Compound, System, Functional, Remark, "Binding energy of occupied level 23 (counted from the highest, with levels of like energy grouped) [eV]"
gaseous BCl2(Me-amd), "name: dichloro(N,N'-dimethylacetamidinato)borane", G0W0@ωB97X-D3(BJ)//ωB97X-D3(BJ), not checked against measurements, 31.0